Computed values

crystal, case, method, remark, "electron-impact ionization rate constant (Maxwellian EEDF, T_e = 2 eV) [m³/s]", "electron-impact ionization rate constant (Maxwellian EEDF, T_e = 3 eV) [m³/s]", "electron-impact ionization rate constant (Maxwellian EEDF, T_e = 5 eV) [m³/s]", "electron-impact ionization rate constant (Maxwellian EEDF, T_e = 10 eV) [m³/s]"
gaseous InHEt2, name: diethylhydridoindium, binary-encounter-Bethe (BEB) theory on G0W0 levels//ωB97X-D3(BJ), not checked against measurements, 5.6e-16, 4.1e-15, 2.5e-14, 1.3e-13
gaseous AlMe2(NH3), name: amminedimethylaluminium, binary-encounter-Bethe (BEB) theory on G0W0 levels//ωB97X-D3(BJ), not checked against measurements, 1.7e-15, 7.6e-15, 3.2e-14, 1.3e-13
gaseous Bi(vinyl)2, name: divinylbismuth, binary-encounter-Bethe (BEB) theory on G0W0 levels//ωB97X-D3(BJ), not checked against measurements, 1.1e-15, 6.4e-15, 3.2e-14, 1.4e-13
gaseous Ni(CO)2(CNMe), name: dicarbonyl(methyl isocyanide)nickel, binary-encounter-Bethe (BEB) theory on G0W0 levels//ωB97X-D3(BJ), not checked against measurements, 8.5e-16, 4.6e-15, 2.3e-14, 1.1e-13
gaseous ScCp, name: (cyclopentadienyl)scandium, binary-encounter-Bethe (BEB) theory on G0W0 levels//ωB97X-D3(BJ), not checked against measurements, 3.3e-15, 1.3e-14, 4.7e-14, 1.6e-13
gaseous Ga(NCO)3, name: tris(isocyanato)gallium, binary-encounter-Bethe (BEB) theory on G0W0 levels//ωB97X-D3(BJ), not checked against measurements, 1.6e-16, 1.7e-15, 1.4e-14, 8.5e-14
gaseous SnCl2(OMe), name: dichloro(methoxo)tin, binary-encounter-Bethe (BEB) theory on G0W0 levels//ωB97X-D3(BJ), not checked against measurements, 3.3e-16, 3e-15, 2.1e-14, 1.1e-13
gaseous GeH2(NHMe2), name: (dimethylamine)dihydridogermanium, binary-encounter-Bethe (BEB) theory on G0W0 levels//ωB97X-D3(BJ), not checked against measurements, 1.1e-15, 5.9e-15, 2.8e-14, 1.2e-13